First-principles data

We ran optB88-vdW//rev-vdW-DF2 on dissociation of adsorbed CH3CH(CH3)NCCH2 into CH3C(CH3)NCCH2* and H* on Si-terminated CoSi2(111) (remark: the same calculation in rev-vdW-DF2 missed its lab check) and found that its activation barrier relative to the adsorbed reactant is 1.21 eV and its apparent activation energy relative to the gas-phase reactant is -1.19 eV.

We ran rev-vdW-DF2 on the surface reaction Ti(CH3CH(CH2)CH3)F3(ads) → TiF3(ads) + CH3CH(CH2)CH3(ads) on Al-terminated Al3Ti(110) (remark: this method missed its lab check; the saddle has no imaginary mode on a rigid slab; the program warned about an electronic state) and found that its activation barrier relative to the adsorbed reactant is 0.89 eV.

We ran rev-vdW-DF2 on *CH2C(N)CH2O → *CH2C(N)CHO + *H over Cu(111) (remark: this method missed its lab check) and found that its activation barrier relative to the adsorbed reactant is 0.98 eV.

When *NH2N → *NHN + *H over Rh(111) is calculated with r2SCAN+rVV10//rev-vdW-DF2 (remark: the same calculation in rev-vdW-DF2 missed its lab check; the slab's lower magnetic state isn't used), the activation barrier relative to the adsorbed reactant is 1.23 eV.

We ran r2SCAN+rVV10//rev-vdW-DF2 on the cleavage of one H atom from adsorbed TiHN to form TiN* and H* on the N/Ti termination of TiN(100) (remark: the same calculation in rev-vdW-DF2 missed its lab check) and found that its activation barrier relative to the adsorbed reactant is 1.44 eV.

We ran RPBE//rev-vdW-DF2 on *CH3CHO → *CH2CHO + *H over Ru(0001) and found that its activation barrier relative to the adsorbed reactant is 0.34 eV and its apparent activation energy relative to the gas-phase reactant is 0.15 eV.

We ran rev-vdW-DF2 on the dissociation of adsorbed RhF3 into adsorbed RhF2 and F on the Al/Rh-terminated RhAl(110) surface (remark: this method missed its lab check) and found that its activation barrier relative to the adsorbed reactant is 0.51 eV.

When the reaction Al(N(CH3)2)I* → AlI* + N(CH3)2* on Al-terminated γ-TiAl(110) is calculated with r2SCAN+rVV10//rev-vdW-DF2 (remark: the same calculation in rev-vdW-DF2 missed its lab check; the slab's lower magnetic state isn't used), the activation barrier relative to the adsorbed reactant is 1.03 eV.

When detachment of acac from BH in BHOC(CH3)(CHC(CH3)(O))* on Mo(321), with both fragments remaining adsorbed (acac: acetylacetonate) is calculated with rev-vdW-DF2 (remark: this method missed its lab check), the activation barrier relative to the adsorbed reactant is 0.38 eV.

When the reaction CF2* → CF* + F* on Ir(211) is calculated with r2SCAN+rVV10//rev-vdW-DF2 (remark: the same calculation in rev-vdW-DF2 missed its lab check), the activation barrier relative to the adsorbed reactant is 0.68 eV.

We ran optB88-vdW//rev-vdW-DF2 on the reaction (CH3)2NNH2* → CH3N(CH2)NH2* + H* on W(110) (remark: the same calculation in rev-vdW-DF2 missed its lab check) and found that its activation barrier relative to the adsorbed reactant is 0.57 eV and its apparent activation energy relative to the gas-phase reactant is -1.31 eV.

We ran rev-vdW-DF2 on the dissociation of adsorbed CHCHCHC into adsorbed CHCHCC and H on the Al/Ir-terminated IrAl(110) surface (remark: this method missed its lab check) and found that its activation barrier relative to the adsorbed reactant is 1.24 eV.

When the reaction C2H2* → CHC* + H* on Si-terminated NiSi2(111) is calculated with RPBE//rev-vdW-DF2, the activation barrier relative to the adsorbed reactant is 1.51 eV and the apparent activation energy relative to the gas-phase reactant is 0.23 eV.

We ran optB88-vdW//rev-vdW-DF2 on the splitting of an adsorbed H2 molecule into 2 H adatoms on Pt(111) (remark: the same calculation in rev-vdW-DF2 missed its lab check; the path may rise further; probably too high; it probably has a faster way to split; only an estimate, as no saddle converged) and found that its activation barrier relative to the adsorbed reactant is 0.05 eV and its apparent activation energy relative to the gas-phase reactant is -0.02 eV.

We ran optB88-vdW//rev-vdW-DF2 on the reaction SiBrCl* → SiBr* + Cl* on Si-terminated TaSi2(10-12) (remark: the same calculation in rev-vdW-DF2 missed its lab check; the saddle is mainly another motion than the bond's breaking) and found that its activation barrier relative to the adsorbed reactant is 0.31 eV.

We ran optB88-vdW//rev-vdW-DF2 on the MoSi2(10-11) surface reaction SiHCl3* → SiCl3* + H* (hexagonal crystal structure, Si-terminated slab) (remark: the same calculation in rev-vdW-DF2 missed its lab check; DFT didn't follow the whole path) and found that its activation barrier relative to the adsorbed reactant is 0.39 eV and its apparent activation energy relative to the gas-phase reactant is -0.13 eV.

When the dissociation of Al(acac)* into Al* and acac* on Ni(111) (acac: acetylacetonate) is calculated with RPBE//rev-vdW-DF2, the activation barrier relative to the adsorbed reactant is 2.91 eV.

When the reaction Al(N(CH3)2)(EtCp)* → Al(N(CH3)2)* + (EtCp)* on Al/Co-terminated CoAl(110) is calculated with r2SCAN+rVV10//rev-vdW-DF2 (remark: the same calculation in rev-vdW-DF2 missed its lab check; the program warned about an electronic state; the slab's lower magnetic state isn't used), the activation barrier relative to the adsorbed reactant is 0.61 eV.

When NH2_ad → NH_ad + H_ad on PtSi (011) (Si-terminated, axes b < a < c) is calculated with RPBE//rev-vdW-DF2, the activation barrier relative to the adsorbed reactant is 1.95 eV.

When the elementary step cyclo[CH(SiCl)CHCHCHCH]* → c-C5H5* + SiCl* on the nickel-terminated δ-Ni2Si(100) surface (cell with b < a < c) is calculated with RPBE//rev-vdW-DF2, the activation barrier relative to the adsorbed reactant is 0.61 eV.

We ran RPBE//rev-vdW-DF2 on the reaction MoNF* → MoN* + F* on Mo/N-terminated β-Mo2N(001) and found that its activation barrier relative to the adsorbed reactant is 1.42 eV.

We ran RPBE//rev-vdW-DF2 on IrCl2_ad → IrCl_ad + Cl_ad on IrSi (011) (Si-terminated, axes b < a < c) (remark: the saddle has no imaginary mode on a rigid slab; the top lies below the separated reactants or products) and found that its activation barrier relative to the adsorbed reactant is -0.01 eV.

We ran RPBE//rev-vdW-DF2 on the reaction Ni(tmeda)(C2H4)Cl* → Ni(tmeda)Cl* + C2H4* on Al/Ni-terminated NiAl(110) (tmeda: tetramethylethylenediamine) (remark: a bond is so stretched that an adsorbate may be little more than its pieces; only an estimate, as no saddle converged; the top lies below the separated reactants or products) and found that its activation barrier relative to the adsorbed reactant is -0.06 eV.

We ran RPBE//rev-vdW-DF2 on the reaction CH3CH2CH2C* → CH3CH2CHC* + H* on Si-terminated C49-TiSi2(021) (axes a < c < b) and found that its activation barrier relative to the adsorbed reactant is 1.26 eV.